First-principles data

Calculations on a C atom (bonded to 3 H and C; C-C 1.50 Å) of intact adsorbed AlMe2(OiPr) on amorphous SiO2 with 4.1 Si-CH3 per nm² (coverage 0.69 per nm²) with HSE06 ΔSCF on r2SCAN+rVV10 geometries (remark: its lab check passed, but had no case like this; one small patch, and a learned potential made the glass) yield a C 1s core-level binding energy (CLBE, from the surface's pre-adsorption vacuum level, aligned to one measured peak) of 289.44 eV.